Compound & Case & Functional & Lattice constant a [Å] & Lattice constant c [Å] & Mean distance from the doped site to its 6 nearest neighbours [Å] & Change in volume per atom [%] \\
\hline
ferroelectric LiNbO3 & Ru substitutional on Li, 12.5% Ru doping & r2SCAN & 5.099 & 14.07 & 2.103 & 0.010 \\